Relaxed structures from a DFT study of these cases:
- an O vacancy with added 2 H near the interface of monoclinic HfO2(001) on amorphous SiO2
- an O vacancy near the interface of monoclinic HfO2(001) on amorphous SiO2

They can include metastable forms and reference structures, such as a clean host or a free molecule. Learned potentials proposed many of the starting structures, and made any amorphous part.

A periodic cell (H2Hf50O177Si39), relaxed in r2SCAN:
268
Lattice="11.4649 0 0 0.1224 11.5557 0 0 0 26.6217" pbc="T T T"
O 0.524 4.069 0.035
O 10.477 1.823 0.092
O 2.864 8.635 0.07
O 7.931 8.83 0.108
O 3.436 11.309 0.074
O 1.158 6.722 0.188
O 6.134 4.157 0.284
O 2.763 2.286 0.494
O 9.637 5.282 0.52
O 0.573 9.301 0.498
O 7.436 0.243 0.617
O 5.441 7.029 0.725
Hf 5.66 11.396 0.697
Hf 3.536 6.778 0.935
Hf 9.982 9.011 0.971
Hf 0.766 2.221 1.209
Hf 7.744 4.479 1.223
Hf 9.106 0.778 1.398
Hf 4.71 3.184 1.373
Hf 2.396 10.087 1.537
Hf 0.122 5.572 1.569
O 3.601 4.895 1.737
Hf 6.811 7.979 1.671
O 1.175 0.303 1.76
O 8.293 2.675 1.795
O 5.876 9.734 1.912
O 10.617 7.344 1.988
O 5.462 1.437 2.349
O 7.732 6.155 2.438
O 10.113 10.681 2.386
O 0.898 3.761 2.528
O 3.276 8.349 2.55
O 10.797 1.738 2.728
O 8.602 8.659 2.727
O 6.278 4.01 2.803
O 1.661 6.261 2.809
O 3.857 10.957 2.752
O 3.532 2.843 3.216
O 10.314 5.107 3.218
O 8.122 0.546 3.295
O 1.229 9.729 3.255
O 5.863 7.56 3.474
Hf 0.317 11.548 3.64
Hf 7.12 2.285 3.681
Hf 2.609 4.607 3.684
Hf 9.48 6.96 3.699
Hf 4.836 9.345 3.755
Hf 3.969 1.036 4.024
Hf 10.844 3.346 4.14
Hf 1.753 7.926 4.111
Hf 8.635 10.288 4.108
Hf 6.3 5.676 4.151
O 1.919 0.784 4.388
O 8.84 3.034 4.493
O 4.305 5.378 4.466
O 6.652 9.973 4.51
O 11.203 7.548 4.554
O 5.845 1.325 5.022
O 10.528 10.545 5.035
O 1.291 3.633 5.086
O 8.209 5.911 5.088
O 3.626 8.227 5.138
O 11.129 1.462 5.325
O 4.352 10.724 5.322
O 6.586 3.783 5.368
O 2.047 6.073 5.406
O 8.926 8.382 5.387
O 3.569 2.046 5.891
O 1.338 8.961 5.896
O 10.485 4.38 5.952
O 5.948 6.591 6.027
O 8.269 11.242 5.978
Hf 1.574 1.727 6.266
Hf 8.463 4.061 6.323
Hf 10.838 8.624 6.332
Hf 3.914 6.367 6.366
Hf 6.28 10.89 6.386
Hf 9.896 0.41 6.702
Hf 5.294 2.747 6.686
Hf 3.109 9.641 6.709
Hf 0.764 5.063 6.767
Hf 7.677 7.336 6.768
O 2.085 11.431 7.008
O 8.948 2.232 7.11
O 4.357 4.543 7.127
O 11.296 6.857 7.229
O 10.863 10.277 7.63
O 6.189 1.104 7.656
O 1.638 3.357 7.699
O 8.571 5.659 7.766
O 3.986 7.948 7.774
O 0.086 1.298 7.941
O 4.631 10.535 7.883
O 7.009 3.657 7.973
O 2.426 5.921 8.029
O 9.325 8.201 8.055
H 6.91 10.324 8.105
O 4.256 2.438 8.526
O 1.972 9.289 8.482
O 8.853 0.11 8.556
O 11.141 4.713 8.62
O 6.647 7.06 8.619
Hf 5.758 8.9 8.831
Hf 1.083 11.102 8.849
Hf 7.898 1.893 8.87
Hf 3.326 4.214 8.951
Hf 10.248 6.524 9.057
Hf 4.723 0.583 9.242
Hf 0.171 2.895 9.348
Hf 7.099 5.24 9.389
Hf 2.518 7.571 9.419
Hf 9.342 9.846 9.359
O 2.706 0.252 9.647
O 5.105 4.92 9.845
O 9.635 2.466 9.851
O 0.529 7.128 9.912
O 7.458 9.266 10.003
O 11.219 10.119 10.183
O 6.623 0.821 10.259
O 2.025 3.182 10.29
O 8.948 5.411 10.425
O 4.424 7.77 10.398
O 0.464 0.99 10.529
O 7.33 3.31 10.505
O 5.17 10.296 10.47
O 2.835 5.608 10.616
O 9.702 7.88 10.807
O 4.34 1.63 11.04
O 2.106 8.887 11.085
O 8.955 10.988 11.136
O 11.26 3.881 11.25
Hf 2.335 1.207 11.494
O 6.725 6.195 11.52
Hf 7.038 10.547 11.54
Hf 9.231 3.616 11.555
Hf 4.712 5.976 11.59
Hf 0.14 8.267 11.71
Hf 6.135 2.233 11.772
Hf 3.859 9.474 11.841
Hf 10.758 11.547 11.811
Hf 1.578 4.593 12.004
Hf 8.516 6.914 12.324
O 3.085 11.167 12.354
O 5.021 3.86 12.485
O 1.488 6.895 12.549
O 7.643 8.845 12.615
O 11.008 9.854 12.7
O 9.653 1.674 12.785
O 2.552 2.893 12.818
O 7.211 0.709 12.868
O 7.641 3.112 13.025
O 9.377 5 13.047
O 4.013 7.77 13.011
O 0.709 0.649 13.121
O 5.518 10.481 13.072
O 3.318 5.425 13.245
O 10.536 7.093 13.231
Si 4.005 3.094 13.525
H 7.395 8.888 13.547
O 4.784 1.586 13.594
Si 8.26 1.737 13.633
O 0.508 4.778 13.647
Si 2.733 6.908 13.578
Si 10.633 5.587 13.943
Si 5.045 0.036 14.214
O 1.6 9.807 14.246
O 8.069 6.939 14.328
Si 0.841 11.279 14.439
O 3.865 3.51 15.036
O 10.799 11.03 15.046
O 2.296 7.393 15.065
O 3.953 10.997 15.059
O 8.203 1.698 15.256
O 6.16 0.229 15.36
O 10.403 5.335 15.53
Si 1.607 8.791 15.526
O 8.958 9.104 15.51
O 1.547 0.407 15.677
Si 8.255 7.636 15.757
O 11.522 8.642 15.947
Si 10.347 9.776 15.982
Si 6.889 1.382 16.212
Si 2.921 11.114 16.282
O 5.983 2.728 16.397
O 6.795 7.832 16.404
Si 4.594 3.58 16.463
O 4.781 5.158 16.741
O 2.445 9.596 16.672
O 9.074 6.893 16.964
Si 10.284 5.827 17.066
O 3.441 0.326 17.537
O 3.527 2.977 17.505
O 0.197 6.531 17.531
O 10.194 10.321 17.479
O 4.592 7.706 17.636
O 7.204 0.783 17.679
Si 6.103 8.31 17.77
O 6.34 9.898 17.834
Si 4.226 6.142 17.909
O 2.651 5.979 18.127
O 10.025 4.685 18.226
Si 3.085 1.687 18.355
O 1.508 1.688 18.672
Si 7.031 11.084 18.695
Si 1.227 6.362 18.76
Si 10.057 10.586 19.053
O 5.02 5.647 19.225
O 6.672 7.699 19.176
O 10.744 0.374 19.419
O 8.463 10.699 19.369
O 1.344 7.729 19.594
O 3.977 1.731 19.683
Si 10.725 4.383 19.695
O 0.667 5.19 19.722
Si 0.393 1.462 19.832
O 5.932 11.374 19.841
O 10.752 9.381 19.889
O 11.036 2.834 19.979
Si 6.165 6.43 20.045
O 7.411 5.461 20.32
O 1.821 10.133 20.435
Si 0.733 8.921 20.472
Si 4.822 0.783 20.674
O 9.813 4.857 20.946
O 1.187 1.004 21.189
O 5.853 1.705 21.493
O 5.468 6.814 21.467
O 3.804 11.547 21.549
Si 8.34 5.011 21.565
Si 2.197 11.238 21.578
O 5.223 4.185 21.959
O 0.551 8.475 22.023
O 7.752 3.59 22.146
Si 6.248 2.994 22.362
Si 5.029 5.687 22.548
O 8.297 6.185 22.705
O 1.706 10.602 23.009
O 3.535 5.816 23.084
Si 0.734 9.323 23.391
O 5.993 5.807 23.842
O 6.049 2.467 23.889
O 10.757 9.798 23.925
Si 7.379 6.589 24.001
O 10.109 0.684 24.315
O 1.689 4.673 24.336
O 7.089 8.15 24.262
O 11.223 2.967 24.401
Si 3.201 5.165 24.542
O 8.259 10.393 24.489
O 3.52 1.416 24.572
O 1.319 8.392 24.575
O 10.688 5.483 24.743
Si 9.789 10.747 24.788
Si 4.795 2.418 24.89
O 4.122 3.876 24.912
Si 0.316 4.344 25.049
Si 11.075 1.593 25.192
O 8.123 6.007 25.322
Si 7.254 9.401 25.299
O 1.111 1.048 25.649
O 3.434 6.212 25.692
O 5.922 10.182 25.728
Si 9.674 6.201 25.773
Si 2.745 1.078 25.961
O 10.125 7.713 25.99
Si 1.363 8.206 26.177
O 5.204 1.82 26.36
O 9.961 10.75 26.405

A periodic cell (H2Hf50O177Si39, charge -4), relaxed in r2SCAN:
268
Lattice="11.4649 0 0 0.1224 11.5557 0 0 0 26.6217" pbc="T T T"
O 0.527 4.08 0.044
O 10.53 1.815 0.084
O 2.883 8.639 0.077
O 7.962 8.837 0.104
O 3.484 11.325 0.058
O 1.154 6.729 0.169
O 6.206 4.193 0.265
O 2.772 2.307 0.445
O 9.667 5.319 0.49
O 0.598 9.326 0.496
O 7.467 0.278 0.559
O 5.453 7.103 0.722
Hf 5.694 11.424 0.759
Hf 3.564 6.808 1.014
Hf 10.012 9.033 0.999
Hf 0.799 2.242 1.231
Hf 7.798 4.504 1.241
Hf 9.123 0.794 1.397
Hf 4.785 3.211 1.384
Hf 0.159 5.595 1.595
Hf 2.451 10.107 1.56
O 1.234 0.33 1.732
O 3.676 4.906 1.728
Hf 6.848 7.996 1.708
O 8.365 2.702 1.772
O 10.663 7.369 1.976
O 5.991 9.794 1.965
O 5.508 1.448 2.301
O 10.155 10.706 2.344
O 7.774 6.191 2.409
O 0.949 3.783 2.525
O 3.341 8.383 2.553
O 10.839 1.756 2.715
O 8.652 8.68 2.729
O 3.931 10.978 2.724
O 6.331 4.015 2.789
O 1.75 6.285 2.766
O 8.127 0.554 3.235
O 3.582 2.858 3.186
O 10.355 5.13 3.19
O 1.276 9.752 3.231
O 5.895 7.577 3.468
Hf 0.246 0.024 3.644
Hf 7.191 2.323 3.709
Hf 2.67 4.622 3.702
Hf 9.534 6.998 3.741
Hf 4.91 9.379 3.821
Hf 4.022 1.054 4.045
Hf 1.818 7.951 4.143
Hf 8.684 10.329 4.145
Hf 10.898 3.378 4.164
Hf 6.364 5.705 4.19
O 1.967 0.802 4.364
O 8.905 3.047 4.493
O 4.363 5.377 4.452
O 11.278 7.54 4.557
O 6.737 9.9 4.606
O 5.868 1.432 4.961
O 8.279 5.938 5.025
O 10.581 10.604 4.971
O 1.357 3.659 5.068
O 3.69 8.235 5.134
O 11.192 1.516 5.3
O 4.418 10.777 5.312
O 6.659 3.833 5.368
O 2.112 6.096 5.385
O 9.037 8.438 5.386
O 3.608 2.066 5.879
O 10.55 4.451 5.912
O 1.4 8.991 5.872
O 8.32 11.405 5.885
O 6 6.626 6.005
Hf 1.624 1.737 6.283
Hf 8.515 4.158 6.346
Hf 3.981 6.38 6.383
Hf 10.916 8.634 6.383
Hf 6.383 10.766 6.527
Hf 9.922 0.488 6.684
Hf 5.349 2.752 6.686
Hf 3.19 9.661 6.733
Hf 0.833 5.088 6.786
Hf 7.671 7.564 6.853
O 2.103 11.44 6.972
O 9.054 2.354 7.145
O 4.401 4.55 7.105
O 11.428 6.886 7.258
O 10.907 10.35 7.512
O 6.251 1.129 7.622
O 1.691 3.36 7.676
O 8.627 5.737 7.727
O 3.984 7.948 7.76
O 0.121 1.331 7.913
O 7.052 3.703 7.949
O 4.586 10.622 7.905
O 2.476 5.905 8.042
O 9.5 8.183 8.138
H 6.815 10.538 8.42
O 8.857 0.184 8.489
O 4.319 2.469 8.521
O 1.968 9.299 8.471
O 11.184 4.715 8.581
O 6.678 7.112 8.605
Hf 1.073 11.107 8.826
Hf 7.903 1.955 8.883
Hf 5.805 8.97 8.875
Hf 3.386 4.226 8.967
Hf 10.312 6.537 9.12
Hf 4.766 0.585 9.271
Hf 0.181 2.903 9.331
Hf 7.188 5.295 9.34
Hf 9.12 9.898 9.3
Hf 2.555 7.597 9.428
O 2.693 0.297 9.623
O 5.176 5.011 9.768
O 9.657 2.381 9.942
O 0.607 7.083 9.995
O 11.103 10.213 10.063
O 6.625 0.972 10.217
O 7.449 9.143 10.168
O 2.02 3.211 10.251
O 9.033 5.322 10.288
O 4.435 7.768 10.351
O 0.486 1.043 10.477
O 7.345 3.396 10.502
O 5.159 10.383 10.488
O 2.916 5.575 10.655
O 4.313 1.651 11.046
O 9.842 7.75 10.959
O 2.161 8.804 11.118
O 8.867 10.993 11.118
O 11.252 3.895 11.217
Hf 2.344 1.148 11.511
Hf 9.198 3.683 11.549
Hf 4.848 6.044 11.519
O 6.851 6.268 11.51
Hf 10.547 0.116 11.613
Hf 6.117 2.236 11.749
Hf 0.249 8.204 11.794
Hf 1.551 4.553 11.944
Hf 4.024 9.414 11.887
Hf 7.061 10.256 11.88
H 5.847 8.724 12.041
O 3.046 11.083 12.296
O 5.077 4.005 12.366
Hf 8.508 7.128 12.518
O 1.521 6.724 12.563
O 11.146 9.99 12.61
O 9.627 1.676 12.806
O 2.569 2.9 12.781
O 7.168 0.695 12.909
O 8.061 8.968 12.927
O 0.603 0.538 13.05
O 7.636 3.128 13.021
O 9.436 5.056 13.031
O 4.005 7.555 13.008
O 5.368 10.619 13.238
O 3.295 5.19 13.347
O 4.886 1.855 13.527
Si 3.971 3.431 13.456
O 10.623 7.15 13.459
Si 8.222 1.735 13.617
Si 2.757 6.705 13.602
O 0.509 4.701 13.659
Si 10.675 5.569 13.974
O 1.496 9.37 14.002
Si 0.497 10.783 14.027
Si 4.932 0.33 14.189
O 8.038 6.746 14.488
O 3.52 0.185 14.919
O 10.516 10.53 14.86
O 3.943 3.539 15.054
O 2.345 7.163 15.108
O 8.129 1.715 15.262
Si 1.745 8.642 15.437
O 5.958 0.349 15.453
O 1.195 11.421 15.482
O 10.457 5.264 15.582
Si 8.163 7.337 15.946
Si 2.666 11.156 16.026
O 9.118 8.642 16.07
Si 10.441 9.543 16.116
Si 6.837 1.43 16.233
O 0.324 8.611 16.203
O 2.829 9.539 16.252
Si 4.564 3.578 16.505
O 6.697 7.724 16.503
O 5.992 2.795 16.566
O 4.706 5.147 16.88
Si 10.144 5.564 17.125
O 8.718 6.308 17.115
O 2.921 0.287 17.445
O 3.438 2.927 17.471
O 10.378 10.399 17.493
O 7.205 0.767 17.678
O 11.336 6.496 17.73
O 4.45 7.723 17.677
Si 5.972 8.311 17.789
O 6.258 9.897 17.816
Si 4.059 6.167 17.95
O 2.464 5.99 18.052
O 10.091 4.331 18.232
Si 2.899 1.653 18.283
Si 7.03 11.052 18.652
O 1.377 1.874 18.78
Si 1.068 6.318 18.787
Si 10.083 10.583 19.046
O 6.499 7.759 19.24
O 8.471 10.622 19.285
O 4.763 5.753 19.353
O 10.7 0.379 19.536
O 3.896 1.53 19.537
O 1.275 7.666 19.636
Si 10.693 4.279 19.759
O 0.629 5.104 19.773
O 10.737 9.377 19.924
O 5.998 11.348 19.868
Si 0.346 1.464 19.959
Si 6 6.483 20.09
O 10.971 2.792 20.301
O 7.245 5.483 20.285
O 1.827 10.075 20.443
Si 0.708 8.888 20.498
Si 4.797 0.74 20.6
O 9.692 4.922 20.859
O 1.222 0.943 21.237
O 5.73 1.798 21.375
Si 8.227 5.052 21.497
O 3.834 11.486 21.53
O 5.414 6.88 21.553
Si 2.231 11.173 21.585
O 5.152 4.247 21.986
O 0.542 8.447 22.049
O 7.672 3.614 22.07
Si 6.167 3.025 22.312
Si 4.992 5.736 22.622
O 8.221 6.224 22.635
O 1.763 10.541 23.015
O 3.506 5.886 23.159
Si 0.747 9.301 23.414
O 6.023 2.438 23.815
O 5.995 5.826 23.883
O 10.774 9.82 23.898
Si 7.379 6.626 23.991
O 10.122 0.694 24.302
O 7.084 8.181 24.256
O 11.233 2.969 24.406
O 1.711 4.637 24.357
O 8.274 10.394 24.474
O 3.538 1.423 24.554
Si 3.202 5.173 24.604
O 1.332 8.381 24.59
O 10.727 5.501 24.723
Si 9.802 10.755 24.785
Si 4.809 2.422 24.879
O 4.165 3.893 24.867
Si 0.325 4.343 25.067
Si 11.109 1.581 25.19
O 8.185 6.036 25.255
Si 7.266 9.422 25.324
O 1.144 1.002 25.573
O 5.938 10.198 25.745
O 3.439 6.193 25.761
Si 9.72 6.241 25.756
Si 2.762 1.078 25.95
O 10.159 7.754 25.957
Si 1.38 8.217 26.203
O 5.243 1.857 26.337
O 9.989 10.753 26.384

A periodic cell (H2Hf50O177Si39, charge +2), relaxed in r2SCAN:
268
Lattice="11.4649 0 0 0.1224 11.5557 0 0 0 26.6217" pbc="T T T"
O 0.525 4.082 0.031
O 10.467 1.843 0.093
O 2.874 8.651 0.068
O 7.937 8.846 0.107
O 3.425 11.326 0.073
O 1.175 6.739 0.195
O 6.136 4.167 0.294
O 2.772 2.298 0.507
O 9.638 5.296 0.522
O 0.581 9.311 0.492
O 7.434 0.259 0.632
O 5.472 7.031 0.706
Hf 5.662 11.404 0.659
Hf 3.562 6.791 0.887
Hf 9.991 9.018 0.95
Hf 0.766 2.238 1.192
Hf 7.751 4.496 1.217
Hf 9.117 0.779 1.386
Hf 4.701 3.201 1.355
Hf 0.128 5.584 1.549
Hf 2.385 10.104 1.516
O 3.604 4.926 1.746
Hf 6.824 7.995 1.654
O 1.167 0.314 1.765
O 8.284 2.684 1.813
O 5.87 9.74 1.906
O 10.626 7.356 1.996
O 5.461 1.472 2.369
O 10.119 10.692 2.407
O 0.905 3.777 2.527
O 7.745 6.17 2.455
O 3.274 8.36 2.549
O 10.799 1.753 2.729
O 8.607 8.67 2.727
O 3.85 10.975 2.745
O 6.289 4.043 2.815
O 1.643 6.276 2.829
O 3.522 2.865 3.21
O 10.316 5.111 3.22
O 8.118 0.541 3.305
O 1.237 9.741 3.266
O 5.857 7.564 3.467
Hf 0.194 0.003 3.631
Hf 7.138 2.302 3.645
Hf 2.61 4.631 3.669
Hf 9.493 6.96 3.677
Hf 4.815 9.342 3.709
Hf 3.946 1.065 3.985
Hf 10.857 3.354 4.127
Hf 6.311 5.696 4.148
Hf 1.762 7.936 4.097
Hf 8.657 10.286 4.093
O 1.925 0.801 4.389
O 8.849 3.034 4.496
O 4.321 5.385 4.487
O 6.64 9.963 4.517
O 11.214 7.566 4.56
O 5.867 1.274 5.038
O 1.302 3.634 5.09
O 8.214 5.91 5.119
O 3.637 8.242 5.147
O 10.527 10.539 5.059
O 11.139 1.456 5.333
O 4.336 10.732 5.309
O 6.588 3.764 5.375
O 2.055 6.078 5.412
O 8.923 8.368 5.384
O 3.604 2.053 5.888
O 1.359 8.98 5.916
O 10.492 4.377 5.957
O 8.258 11.232 5.982
O 5.965 6.643 6.063
Hf 6.231 11.072 6.204
Hf 1.59 1.75 6.257
Hf 8.48 4.031 6.319
Hf 3.917 6.35 6.349
Hf 10.848 8.614 6.317
Hf 9.908 0.403 6.707
Hf 5.307 2.773 6.714
Hf 3.096 9.653 6.705
Hf 0.769 5.057 6.767
Hf 7.746 7.281 6.763
O 2.179 11.457 7.033
O 8.966 2.213 7.114
O 4.376 4.547 7.143
H 6.703 9.042 7.067
O 11.312 6.857 7.231
O 6.223 1.067 7.661
O 1.66 3.36 7.702
O 4.04 7.962 7.748
O 10.912 10.261 7.67
O 8.575 5.652 7.762
O 0.114 1.285 7.934
O 4.913 10.473 7.87
O 7.033 3.638 7.993
O 2.451 5.934 8.038
O 9.342 8.205 8.009
O 8.854 0.072 8.545
O 4.279 2.436 8.539
O 2.057 9.302 8.508
O 11.159 4.709 8.621
O 6.735 7.113 8.708
Hf 7.94 1.895 8.896
Hf 5.55 8.72 8.948
Hf 1.139 11.136 8.862
Hf 3.316 4.219 8.976
H 7.392 10.654 8.98
Hf 10.242 6.504 9.054
Hf 4.716 0.612 9.27
Hf 0.179 2.893 9.368
O 7.379 9.782 9.419
Hf 9.563 9.791 9.354
Hf 7.096 5.207 9.451
Hf 2.466 7.543 9.469
O 2.749 0.235 9.657
O 5.096 4.902 9.846
O 9.65 2.449 9.858
O 0.528 7.1 9.932
O 6.621 0.815 10.244
O 11.358 10.13 10.22
O 2.039 3.164 10.299
O 8.97 5.413 10.411
O 4.428 7.714 10.378
O 0.482 0.989 10.53
O 7.343 3.295 10.528
O 5.173 10.192 10.496
O 2.835 5.593 10.65
O 9.709 7.975 10.668
O 4.351 1.603 11.053
O 2.143 8.814 11.132
O 8.995 10.888 11.11
O 11.26 3.861 11.253
Hf 2.332 1.196 11.533
O 6.712 6.043 11.514
Hf 9.231 3.623 11.601
Hf 7.055 10.517 11.602
Hf 4.706 5.873 11.668
Hf 0.145 8.246 11.739
Hf 6.149 2.198 11.803
Hf 10.768 11.54 11.842
Hf 3.893 9.442 11.922
O 7.399 8.684 12.026
Hf 1.56 4.573 12.055
Hf 8.409 7.011 12.315
O 3.082 11.131 12.334
O 5.007 3.833 12.496
O 1.475 6.862 12.596
O 10.99 9.829 12.704
O 9.657 1.658 12.788
O 2.551 2.864 12.842
O 7.25 0.659 12.87
O 7.621 3.061 13.049
O 4.035 7.664 12.993
O 0.742 0.646 13.107
O 9.325 4.949 13.087
O 10.481 7.055 13.109
O 5.512 10.494 13.091
O 3.283 5.364 13.298
O 4.795 1.566 13.592
Si 4.001 3.066 13.563
O 0.451 4.759 13.646
Si 2.73 6.867 13.618
Si 8.275 1.704 13.665
Si 10.576 5.587 13.93
O 1.622 9.828 14.242
Si 5.059 0.026 14.261
O 8.056 7.06 14.264
Si 0.882 11.308 14.456
O 10.829 11.081 15.025
O 3.871 3.466 15.07
O 2.313 7.419 15.078
O 3.966 10.969 15.083
O 8.227 1.678 15.28
O 6.172 0.254 15.385
O 10.395 5.429 15.521
Si 1.601 8.813 15.531
O 8.949 9.208 15.468
O 1.595 0.447 15.67
Si 8.222 7.756 15.71
O 11.501 8.669 15.887
Si 10.349 9.83 15.966
Si 6.906 1.399 16.252
Si 2.936 11.127 16.312
O 6.016 2.756 16.406
O 6.76 7.909 16.35
Si 4.615 3.592 16.494
O 4.774 5.179 16.72
O 2.41 9.624 16.689
O 9.048 6.994 16.905
Si 10.253 5.927 17.06
O 3.47 0.344 17.549
O 3.562 2.994 17.546
O 0.164 6.629 17.541
O 10.225 10.363 17.463
O 4.579 7.727 17.612
O 7.201 0.799 17.715
Si 6.088 8.334 17.748
O 6.322 9.921 17.847
Si 4.206 6.165 17.888
O 2.625 6.01 18.072
O 9.993 4.769 18.202
Si 3.103 1.7 18.383
O 1.523 1.687 18.673
Si 1.219 6.403 18.745
Si 7.03 11.085 18.721
Si 10.069 10.599 19.046
O 6.673 7.688 19.131
O 4.989 5.665 19.21
O 10.744 0.387 19.431
O 8.473 10.687 19.358
O 1.379 7.746 19.61
O 3.991 1.732 19.711
Si 10.713 4.418 19.655
O 0.658 5.215 19.684
Si 0.389 1.488 19.823
O 11.026 2.863 19.911
O 10.766 9.382 19.861
O 5.942 11.368 19.877
Si 6.156 6.433 20.016
O 7.395 5.457 20.304
O 1.817 10.165 20.444
Si 0.743 8.941 20.466
Si 4.827 0.779 20.703
O 9.811 4.874 20.923
O 1.179 1.042 21.192
O 5.471 6.821 21.447
O 5.861 1.695 21.528
Si 8.339 5.017 21.541
O 3.673 0.007 21.578
Si 2.185 11.273 21.583
O 5.234 4.185 21.957
O 0.541 8.503 22.022
O 7.764 3.597 22.14
Si 6.265 3 22.361
Si 5.035 5.694 22.524
O 8.297 6.187 22.693
O 1.683 10.64 23.019
O 3.538 5.806 23.065
Si 0.733 9.345 23.385
O 5.984 5.827 23.834
O 6.068 2.495 23.904
Si 7.379 6.591 23.98
O 10.76 9.797 23.962
O 10.11 0.696 24.319
O 1.701 4.671 24.34
O 7.106 8.156 24.257
O 11.21 2.988 24.397
Si 3.214 5.166 24.521
O 8.258 10.418 24.502
O 3.526 1.434 24.573
O 1.329 8.405 24.568
O 10.701 5.507 24.745
Si 9.791 10.763 24.792
Si 4.807 2.433 24.884
O 4.127 3.888 24.95
Si 0.321 4.358 25.036
Si 11.067 1.617 25.186
O 8.122 6.013 25.316
Si 7.261 9.404 25.283
O 1.107 1.093 25.673
O 3.442 6.229 25.666
O 5.926 10.181 25.727
Si 9.669 6.207 25.761
Si 2.747 1.101 25.954
O 10.128 7.716 26.005
Si 1.374 8.218 26.161
O 5.207 1.824 26.364
O 9.956 10.774 26.422
